Calculations on In5SbAs2P2 (space group C2, monoclinic) with r2SCAN+rVV10 yield a density of 5.35 g/cm³, an energy above competing phases of 14 meV/atom and a cohesive energy of 3.24 eV/atom.
With r2SCAN, we obtain for Co18Ni14IrCu11 (space group R3m, rhombohedral) a density of 9.59 g/cm³, an energy above competing phases of 25 meV/atom, a cohesive energy of 4.54 eV/atom and a states at Fermi level of 0.70 per eV per atom.
Calculations on KNb13O33 (space group P1, triclinic) with r2SCAN yield a density of 4.58 g/cm³, an energy above competing phases of 17 meV/atom and a cohesive energy of 6.66 eV/atom.
With r2SCAN, we obtain for Ti2GeSi3 (space group Pmmn, orthorhombic) a density of 4.77 g/cm³, an energy above competing phases of 45 meV/atom, a cohesive energy of 5.04 eV/atom and a states at Fermi level of 0.25 per eV per atom.
Calculations on Ga19B5N24 (space group P1, triclinic) (without spin polarization) with r2SCAN yield a density of 5.70 g/cm³ and a cohesive energy of 4.78 eV/atom.
Calculations on V4Au2C2N (space group P-3m1) with r2SCAN yield a density of 10.32 g/cm³, an energy above competing phases of 33 meV/atom, a cohesive energy of 5.69 eV/atom and a states at Fermi level of 0.40 per eV per atom.
With r2SCAN, we obtain for GaTiV2N2 (space group P3m1, trigonal) a density of 6.23 g/cm³, an energy above competing phases of 171 meV/atom, a cohesive energy of 5.49 eV/atom and a states at Fermi level of 0.45 per eV per atom.
Calculations on Sr16CrTe15O64 (space group P2, monoclinic) with r2SCAN yield a density of 4.97 g/cm³, an energy above competing phases of 15 meV/atom and a cohesive energy of 4.57 eV/atom.
Calculations on potassium orthovanadate (space group P2_13, cubic) with r2SCAN yield a density of 2.73 g/cm³, an energy above competing phases of 17 meV/atom and a cohesive energy of 4.68 eV/atom.
Calculations on Ac4Co3MoO12 (space group P2_1/c, monoclinic) with r2SCAN+U yield a density of 8.54 g/cm³ and an energy above competing phases of -4 meV/atom.
With HSE06, we obtain for SmWN3 (space group Pna21) a density of 10.16 g/cm³ and an energy above competing phases of -26 meV/atom.
Calculations on RbAl6Si2F27 (space group R32, rhombohedral) with r2SCAN yield a density of 3.25 g/cm³, an energy above competing phases of 25 meV/atom and a cohesive energy of 5.23 eV/atom.
Calculations on Rh2In3Sb (space group I-4m2) with r2SCAN yield a density of 8.80 g/cm³, an energy above competing phases of 34 meV/atom, a cohesive energy of 3.86 eV/atom and a states at Fermi level of 0.50 per eV per atom.
With r2SCAN, we obtain for Sr15B4N14 (space group P4, tetragonal) a density of 4.20 g/cm³, an energy above competing phases of 48 meV/atom and a cohesive energy of 4.59 eV/atom.
With r2SCAN, we obtain for Y6Nb21C26 (space group Fm-3m, cubic) a density of 7.17 g/cm³, an energy above competing phases of 57 meV/atom, a cohesive energy of 7.33 eV/atom and a states at Fermi level of 0.36 per eV per atom.
Calculations on Ta6B4C5 (space group C2/m, monoclinic) (without spin polarization) with r2SCAN yield a density of 12.95 g/cm³, a cohesive energy of 7.94 eV/atom and a states at Fermi level of 0.241 per eV per atom.
Calculations on BaLuYSn2Se (space group I-4m2) with r2SCAN+rVV10 yield a density of 6.82 g/cm³, an energy above competing phases of 80 meV/atom, a cohesive energy of 4.73 eV/atom and a states at Fermi level of 0.53 per eV per atom.
With r2SCAN, we obtain for La4PbSnNF (space group Pmn2_1, orthorhombic) a density of 6.51 g/cm³, a cohesive energy of 5.01 eV/atom and a states at Fermi level of 0.185 per eV per atom.
Calculations on Ba2FeS4 (space group Pnma, orthorhombic) with r2SCAN+rVV10 yield a density of 4.29 g/cm³, an energy above competing phases of 30 meV/atom, a cohesive energy of 4.72 eV/atom and a states at Fermi level of 0.31 per eV per atom.
Calculations on rock salt scandium antimonide (space group Fm-3m, cubic) with r2SCAN+rVV10 yield a density of 5.50 g/cm³, an energy above competing phases of -199 meV/atom, a cohesive energy of 4.64 eV/atom and a states at Fermi level of 0.15 per eV per atom. Experimentally, ScSb (Fm-3m) has a cohesive energy of 774 kJ/mol (heats of formation).
Calculations on Ti4Cu2O (space group Fd-3m) with r2SCAN yield a density of 6.02 g/cm³, an energy above competing phases of -37 meV/atom, a cohesive energy of 5.17 eV/atom and a states at Fermi level of 0.57 per eV per atom.
Calculations on Lu3Ru4Ge13 (space group Pm-3n, cubic) with PBEsol yield a density of 8.90 g/cm³ and a states at Fermi level of 0.45 per eV per atom.
Calculations on ZnGeSe3 (space group P2221) with r2SCAN yield a density of 4.91 g/cm³, an energy above competing phases of 14 meV/atom and a cohesive energy of 3.10 eV/atom.
With PBEsol, we obtain for ε-bismuth oxide (space group Pccn, orthorhombic) a density of 8.79 g/cm³ and an energy above competing phases of 28 meV/atom. As measured, Bi2O3 (α (bismite), P21/c) has a density of 9.371 g/cm³ (X-ray).
With r2SCAN, we obtain for Rb6Cu3Mn2TaSe4S8 (space group Fddd, orthorhombic) a density of 3.84 g/cm³, an energy above competing phases of 40 meV/atom and a cohesive energy of 3.71 eV/atom.
With r2SCAN, we obtain for beta-RbCuC2 a density of 2.89 g/cm³ and a cohesive energy of 4.73 eV/atom.
With r2SCAN, we obtain for Zr7SnO16 (space group P1, triclinic) a density of 5.93 g/cm³, an energy above competing phases of 22 meV/atom and a cohesive energy of 7.18 eV/atom.
With r2SCAN, we obtain for Au7Hg (space group P-6m2) a density of 18.27 g/cm³, an energy above competing phases of 25 meV/atom, a cohesive energy of 3.03 eV/atom and a states at Fermi level of 0.30 per eV per atom.
Calculations on dititanium oxide (space group P4_2/mnm, tetragonal) with r2SCAN yield a density of 5.06 g/cm³, an energy above competing phases of 59 meV/atom, a cohesive energy of 6.00 eV/atom and a states at Fermi level of 0.57 per eV per atom. In the lab, Ti2O (hexagonal, P-3m1) shows a density of 5 g/cm³ (X-ray density).
With r2SCAN, we obtain for Hf3AlBiN2 (space group P2/m, monoclinic) a density of 11.72 g/cm³, a cohesive energy of 6.02 eV/atom and a states at Fermi level of 0.21 per eV per atom.
Calculations on KScO2 (space group R-3m, rhombohedral) with r2SCAN+rVV10 yield a density of 3.57 g/cm³, an energy above competing phases of -126 meV/atom and a cohesive energy of 5.80 eV/atom. In the lab, it shows a density of 3.46 g/cm³ (α-NaFeO2 type, powder).
With r2SCAN, we obtain for TiRe2Si2 (space group I4/mmm) a density of 11.51 g/cm³ and a cohesive energy of 6.47 eV/atom.